Simulation summary

* KBS3 (Cc): r2SCAN meta-GGA mean atomic volume 22.4 Å^3/atom